Computed values

Task: estimate the PBEsol result for Rh65C35 with an amorphous structure (melt-quenched) (remark: some light atoms bonded to each other; a learned potential made the glass).
Answer: typical distance from C to the nearest C 2.93 Å, typical distance from C to the nearest Rh 1.96 Å and typical distance from Rh to the nearest Rh 2.66 Å

Q: What does r²SCAN+rVV10//rev-vdW-DF2 give for the reaction Ru(PhEt)(chd)* + O* → Ru(cyclo[CH2CHCHCHCHCH])(PhEt)* + OH* on Ru(0001) precovered with 7.5 O per nm² (1.59 nm² cell, PhEt: ethylbenzene, chd: 1,3-cyclohexadiene) (remark: the same calculation in rev-vdW-DF2 missed its lab check on clean surfaces' barriers; the clean surface's cell may differ in width)?
A: The energy of the transition state less that on the clean surface, both relative to the gas is 0.27 eV.